DFT results

NbTaS2Se2, free-standing 2D crystal, ε_biax = -0.8% in plane | LDA | mean nearest-neighbor separation 2.482 Å | thickness between the outermost atoms 3.427 Å | shortest bond length from Se to its first coordination sphere 2.568 Å | longest Se–neighbour distance in the first coordination sphere 2.576 Å
intermetallic MnFe2Pd4Pt5 (space group Pmm2, #25), at the lattice parameters of MnFe2Pd4Ni5 | PBEsol | mean nearest-neighbor separation 2.568 Å | ⟨d⟩ from the Pt site to its 12 NNs 2.596 Å
cesium bromide (space group Fm-3m, #225), at the lattice parameters of CsCl | r²SCAN | mean nearest-neighbor separation 3.502 Å | ⟨d⟩ from the Br site to its 6 NNs 3.502 Å
Ti2MoCN2 (space group P-3m1), +2.4% uniaxial strain along [1-100], other dimensions held | r²SCAN | mean nearest-neighbor separation 2.134 Å | shortest bond length from N to its first coordination sphere 2.119 Å | longest N–neighbour distance in the first coordination sphere 2.284 Å